Q: What does MACE-MPA-0 (machine-learned potential) give for an isolated sheet of Cr2I5Cl (remark: doubtful: the cell and its end members may not have kept one structure)?
A: The E_mix (reference: CrCl3 and CrI3 sheets of the same type) is 12.66 meV per atom.

Q: What does DFT (PBEsol) give for phosphorus substituting for silicon (site 5 of 5) in Si5C3Ge2 (Cm) (site fraction 1/15)?
A: The average DOS within approximately ±0.4 eV of the Fermi level is 0.170 states/eV per atom.

Q: What does HSE06@PBE give for a sheet of Al5GaTe2Se4 (remark: doubtful)?
A: The VBM depth below vacuum is 6.1 eV.

Task: estimate the DFT (PBE) result for In5Ga3Al2As10 (Pm).
Answer: enthalpy of formation -0.3 eV atom⁻¹

Task: estimate the WC result for C substituting for N in MoN (P63/mmc) (1 in 16) (remark: doubtful: it includes the strain energy of another functional's geometry).
Answer: substitution energy E_sub 0.9 eV

Q: What does DFT (r2SCAN) give for NbW2SiGe5 (Cm)?
A: The average DOS within approximately ±0.2 eV of the Fermi level is 0.291 states/eV per atom.

Q: What does SCAN give for the (010) surface of AlH3 (Pnnm) (11.0 Å film)?
A: The VBM depth below vacuum is 6.6 eV.

Q: What does DFT (PBE) give for O substituting for N (site 1 of 5) in YSc3AlN5 (R3m) (1 in 15) (remark: doubtful)?
A: The substitution energy E_sub is -3.1 eV.